Calculated properties

- rhombohedral intermetallic Fe3Rh (#166): r2SCAN mass density 8.85 g/cm3, energy relative to competing phases 69 meV atom⁻¹, cohesive energy per atom 4.96 eV/atom, total DOS at the Fermi energy 0.37 per eV per atom
- triclinic sodium lithium iridium oxide Na3LiIrO4 (#2): r2SCAN mass density 4.71 g/cm3, energy relative to competing phases 42 meV atom⁻¹, cohesive energy per atom 4.07 eV/atom